DFT results

orthorhombic Ca$_2$GaSnN$_3$ [Pnma] | HSE | magnetic moment: 0.00 Bohr magnetons per atom
tetragonal MnZrNbN$_2$ [P4/nmm] | r²SCAN | magnetic moment: 0.00 Bohr magnetons per atom
monoclinic TiAg$_5$Hg [P2$_1$/m] | r²SCAN | magnetic moment: 0.00 Bohr magnetons per atom
orthorhombic Y$_2$Si$_3$ [Imm2] | r²SCAN | magnetic moment: 0.00 Bohr magnetons per atom
RbBeSb [P63/mmc] | r2SCAN+rVV10 | magnetic moment: 0.00 Bohr magnetons per atom
monoclinic Cu$_2$TiO$_5$ [C2] | r²SCAN (remark: the magnetic order is undecided) | magnetic moment: 0.08 Bohr magnetons per atom
1T-titanium disulfide | rev-vdW-DF2 | magnetic moment: 0.00 Bohr magnetons per atom
monoclinic FeNi$_3$Ge$_3$As [Pm] | r²SCAN | magnetic moment: 0.00 Bohr magnetons per atom
tetragonal TiSn$_3$Sb$_5$ [P4/m] | r2SCAN+rVV10 (remark: the magnetic order is undecided) | magnetic moment: 0.02 Bohr magnetons per atom
β-TaON [P21/c] | HSE | magnetic moment: 0.00 Bohr magnetons per atom
orthorhombic SrAg$_2$SnO$_4$ [Pbcm] | r²SCAN | magnetic moment: 0.00 Bohr magnetons per atom
trigonal YSn$_2$TaN$_4$ [P3m1] | r2SCAN+rVV10 (remark: the magnetic order is undecided) | magnetic moment: 0.04 Bohr magnetons per atom
monoclinic Zr$_2$VSi [P2$_1$/m] | r²SCAN (remark: the magnetic order is undecided) | magnetic moment: 0.00 Bohr magnetons per atom
orthorhombic Sr$_2$Ga$_3$Si$_4$ [Ibam] | r²SCAN | magnetic moment: 0.00 Bohr magnetons per atom
hexagonal Fe$_2$RuPdP$_4$ [P6$_3$/mmc] | r2SCAN+rVV10 | magnetic moment: 0.00 Bohr magnetons per atom
BiCrGeO5 [P212121] | r2SCAN+U+rVV10 (remark: the magnetic order is undecided) | magnetic moment: 0.38 Bohr magnetons per atom
monoclinic CsSiNH$_4$F$_{14}$ [P2$_1$] | r²SCAN | magnetic moment: 0.00 Bohr magnetons per atom
PdC [Fm-3m] | r²SCAN | magnetic moment: 0.00 Bohr magnetons per atom
BiCu3O4 [Pbcm] | r2SCAN+rVV10 | magnetic moment: 0.00 Bohr magnetons per atom
trigonal Mn$_2$MoO$_6$ [P$\bar{3}$1m] | r2SCAN+U | magnetic moment: 0.00 Bohr magnetons per atom
triclinic La$_2$ZnNiS$_6$ [P1] | r2SCAN+rVV10 (remark: the magnetic order is undecided) | magnetic moment: 0.00 Bohr magnetons per atom
monoclinic CuZn$_3$O$_3$ [Cm] | r²SCAN | magnetic moment: 0.00 Bohr magnetons per atom
orthorhombic Cs$_2$RhO$_3$ [Immm] | r²SCAN (remark: the magnetic order is undecided) | magnetic moment: 0.00 Bohr magnetons per atom
tetragonal Ba$_5$Zr$_2$P$_3$ [I4/mmm] | r²SCAN | magnetic moment: 0.00 Bohr magnetons per atom